{"compound": "AgCaTeI", "space_group": "R-3m, No. 166", "method": "DFT-LDA", "me* [m0]": 0.24}
{"compound": "Zr2LaKO6", "space_group": "Imm2, No. 44", "method": "BEEF-vdW", "remark": "doubtful", "me* [m0]": 1.47}
{"compound": "Sc2MgSeS2Te", "space_group": "P1, No. 1", "method": "r2SCAN meta-GGA", "me* [m0]": 1.32}
{"compound": "Zn2Cd3Se3Te2", "space_group": "Cm, No. 8", "method": "DFT-LDA", "remark": "doubtful: the gap is so narrow that the bands may be inverted", "me* [m0]": 0.04}
{"compound": "In2SeCl4", "space_group": "I4/mmm", "method": "rev-vdW-DF2", "remark": "doubtful", "me* [m0]": 0.83}
{"compound": "AlIn3S6", "space_group": "Cm, No. 8", "method": "r2SCAN+D4", "me* [m0]": 0.58}
{"compound": "InAlSi2O7", "space_group": "C2, No. 5", "method": "r2SCAN-L", "me* [m0]": 0.46}
{"compound": "ZrInCsF6", "space_group": "C2, No. 5", "method": "r2SCAN meta-GGA", "remark": "doubtful: it relaxed to a cell whose proportions differ from the given one's by over 8%", "me* [m0]": 1.32}